Ag2Al6Ga3 [R-3m, rhombohedral], Hg incorporated on the Ga sublattice (HgGa) (site 1 of 2), 1-in-12 replacement by PET-OMat-S (machine-learned potential) => energy of substitution 0.54 eV